Simulation summary

At the r²SCAN+rVV10 level, HfZr4Se5Te5 (P3m1, no. 156) (on the lattice of HfTi4Se5Te5) shows a density of states within about 0.4 eV of the Fermi level of 0.257 states/eV per atom.